Within DFT (PBEsol), the (11-20) face of heterogenite (CoHO$_2$) [R-3m] (11.4 Å thin film) (remark: doubtful) is found to have a surface energy of 1.9 J/m2. Within DFT (PBEsol), the (001) surface of Ti2Fe3Pt4 [C2/m] (7.7 Å film) is found to have a magnetic moment of 1.0 μB/atom.